formula  symmetry  case  method  remark  result
bismuth selenoiodide (BiSeI)  Pnma  Pb on the Bi site, 1 of 8 replaced  DFT-PBE  doubtful: the moment doesn't fit the electron count, so bands are partly filled on this k-mesh  total magnetic moment per cell 0.807 Bohr magnetons; largest atomic spin magnetic moment 0.073 Bohr magnetons
beta-silicon nitride  -  neutral Si vacancy defect, supercell of 28 atoms  revPBE  -  total magnetic moment per cell 3.997 Bohr magnetons; largest atomic spin magnetic moment 0.629 Bohr magnetons
ordered Hg$_{0.5}$Zn$_{0.5}$S  P3m1  neutral Hg vacancy defect (site 3 of 3), supercell of 36 atoms  DFT (LDA)  -  total magnetic moment per cell 0.000 Bohr magnetons; largest atomic spin magnetic moment 0.000 Bohr magnetons
Hf3ZrO8  Amm2  Nb substituting for Hf (site 1 of 2), 1 in 6  DFT-r2SCAN  -  total magnetic moment per cell 1 Bohr magnetons
SiGe  P21  neutral H interstitial, 32-atom cell  rSCAN  doubtful  total magnetic moment per cell 0.125 Bohr magnetons; largest atomic spin magnetic moment 0.026 Bohr magnetons
Pb3Se2Te  P-3m1  Ga substituting for Pb (next to 3 Se and 3 Te), under -1.5% of biaxial strain in the (0001) plane ({111} on the underlying cubic axes), 16.7% Ga  DFT-PBE  doubtful  total magnetic moment per cell 0.240 Bohr magnetons; largest atomic spin magnetic moment 0.037 Bohr magnetons
ordered SnS$_{1.75}$Se$_{0.25}$  P3m1  P on the S site (site 3 of 7), 1 of 21 replaced  rev-vdW-DF2  -  total magnetic moment per cell 1 Bohr magnetons; largest atomic spin magnetic moment 0.228 Bohr magnetons
ordered Ge$_{1.5}$Si$_{1.5}$N$_4$  R3  neutral Ge vacancy defect, supercell of 28 atoms  vdW-DF-cx  -  total magnetic moment per cell 4 Bohr magnetons; largest atomic spin magnetic moment 0.506 Bohr magnetons
Li$_4$PH  C2/c  neutral H vacancy defect, supercell of 24 atoms  DFT-r2SCAN  -  total magnetic moment per cell 1 Bohr magnetons; largest atomic spin magnetic moment 0.038 Bohr magnetons
VCr$_2$AlO$_6$  R3  Ga on the Al site, 1 of 4 replaced  DFT-PBE  not the ground state  total magnetic moment per cell 32 Bohr magnetons; largest atomic spin magnetic moment 2.442 Bohr magnetons
rutile (titanium dioxide)  -  vanadium on the Ti site, 1 of 8 replaced  AM05  -  total magnetic moment per cell 1 Bohr magnetons; largest atomic spin magnetic moment 0.755 Bohr magnetons
CsSbP$_2$O$_8$  P$\bar{3}$  N on the O site (4-fold site), 4.17% N substitution  DFT-r2SCAN  -  total magnetic moment per cell 1.001 Bohr magnetons; largest atomic spin magnetic moment 0.584 Bohr magnetons
novgorodovaite (CaCH$_2$O$_3$Cl)  -  neutral Cl antisite on the Ca site, supercell of 32 atoms  PBE+D3  doubtful  total magnetic moment per cell 0.334 Bohr magnetons; largest atomic spin magnetic moment 0.106 Bohr magnetons
SnGe$_2$N$_4$  Cc  Fe on the Ge site (site 2 of 2), 12.5% Fe substitution  DFT-r2SCAN  -  total magnetic moment per cell 4 Bohr magnetons; largest atomic spin magnetic moment 3.731 Bohr magnetons
hexagonal magnesium boron nitride  -  Zn on the B site, 1 of 8 replaced  DFT-PBE  -  total magnetic moment per cell 1 Bohr magnetons; largest atomic spin magnetic moment 0.110 Bohr magnetons
ZrSiC$_2$  R3m  Sb on the Zr site (site 1 of 4), 25% Sb substitution  DFT-PBEsol  doubtful  total magnetic moment per cell 0.156 Bohr magnetons; largest atomic spin magnetic moment 0.055 Bohr magnetons
Mg$_4$AlNbO$_8$  I$\bar{4}$  neutral H interstitial defect, supercell of 28 atoms  SCAN  -  total magnetic moment per cell 1 Bohr magnetons; largest atomic spin magnetic moment 0.681 Bohr magnetons
In3GaO6  R3  Cd substituting for Ga, 1 in 4  revTPSS  -  total magnetic moment per cell 1 Bohr magnetons; largest atomic spin magnetic moment 0.104 Bohr magnetons
Fe2O3  R-3c  neutral Fe vacancy, 40-atom cell  HSEsol  -  total magnetic moment per cell 18 Bohr magnetons; largest atomic spin magnetic moment 1.755 Bohr magnetons
MgHgZn$_3$S$_5$  Cm  neutral Zn vacancy defect (site 2 of 3), supercell of 30 atoms  vdW-DF-C09  doubtful: the moment doesn't fit the electron count, so bands are partly filled on this k-mesh  total magnetic moment per cell 1.571 Bohr magnetons; largest atomic spin magnetic moment 0.345 Bohr magnetons
GeSi$_2$  C2/m  neutral Ge vacancy defect, supercell of 36 atoms  DFT-r2SCAN  doubtful  total magnetic moment per cell 0.327 Bohr magnetons; largest atomic spin magnetic moment 0.085 Bohr magnetons
cesium triiodide (CsI$_3$)  Pnma  Te on the I site (4-fold site), 4.17% Te substitution  DFT (LDA)  -  total magnetic moment per cell 1 Bohr magnetons; largest atomic spin magnetic moment 0.208 Bohr magnetons
Mg$_2$Zn$_2$S$_3$Se  P3m1  Sb on the Se site, at a (0001) biaxial strain of +1.6% (ordered structure's axes), site fraction 1/4  DFT-PBEsol  doubtful: the moment doesn't fit the electron count, so bands are partly filled on this k-mesh  total magnetic moment per cell 0.556 Bohr magnetons; largest atomic spin magnetic moment 0.130 Bohr magnetons
3C-silicon carbide  -  N on the C site, 1 of 27 replaced  mBJ  doubtful  total magnetic moment per cell 0.002 Bohr magnetons; largest atomic spin magnetic moment 0.000 Bohr magnetons